- Al4NAs3 (C2), neutral As vacancy (site 2 of 2), 48-atom cell, from the pure elements: HSE06 hybrid DFT (remark: doubtful: it includes the strain energy of another functional's geometry) energy of formation 1.67 eV